Calculated properties

* orthorhombic nickel diantimonide in Pnnm, No. 58, -1.5% biaxial strain in the (010) plane, other dimensions held: GGA-PBE electronic density of states near the Fermi level (within about 0.2 eV) 0.422 states/eV per atom, E(ε) − E(0) 6.493 meV atom⁻¹, average in-plane stress (tensile positive) -3.300 GPa
* trigonal MoReS2Te2 in P3m1, No. 156, +1.6% uniaxial strain along [0001]: LDA electronic density of states near the Fermi level (within about 0.2 eV) 0.431 states/eV per atom
* MoGeSi in Cmmm, -2.4% uniaxial strain along [001]: revPBE electronic density of states near the Fermi level (within about 0.2 eV) 0.159 states/eV per atom
* PtNiGe in P3m1: r²SCAN electronic density of states near the Fermi level (within about 0.2 eV) 0.447 states/eV per atom
* cubic Mn2ReSn in Fm-3m, No. 225: GGA-PBE (remark: doubtful) electronic density of states near the Fermi level (within about 0.2 eV) 0.854 states/eV per atom, average v_F 2.351 10⁵ m/s
* monoclinic ordered Sn0.375Si0.625 in Cm, No. 8, on the lattice of Ge3Si5: LDA (remark: doubtful) electronic density of states near the Fermi level (within about 0.2 eV) 0.038 states/eV per atom
* orthorhombic CoNb2Ru3Ti2 in Fmmm, No. 69: GGA-PBEsol (remark: doubtful) electronic density of states near the Fermi level (within about 0.2 eV) 1.131 states/eV per atom
* SnGe in Pmma, +1.5% shear strain between [100] and [010]: GGA-PBE (remark: doubtful) electronic density of states near the Fermi level (within about 0.2 eV) 0.115 states/eV per atom
* AlB2-type erbium disilicide, -3% biaxial strain in the (0001) plane, other dimensions held: GGA-PBEsol (remark: doubtful) electronic density of states near the Fermi level (within about 0.2 eV) 3.236 states/eV per atom, average v_F 0.560 10⁵ m/s, electron spin polarization in an energy window around E_F -92.01 %, E(ε) − E(0) 23.41 meV atom⁻¹
* rhombohedral As2PbSn in R3m, No. 160: LDA electronic density of states near the Fermi level (within about 0.2 eV) 0.488 states/eV per atom
* orthorhombic C3GeSi4 in Amm2, No. 38, +2.4% uniaxial strain along [010], other dimensions held: optB88-vdW electronic density of states near the Fermi level (within about 0.2 eV) 0.104 states/eV per atom
* trigonal CN4Ta2V3 in P3m1, No. 156: GGA-PBE electronic density of states near the Fermi level (within about 0.2 eV) 0.376 states/eV per atom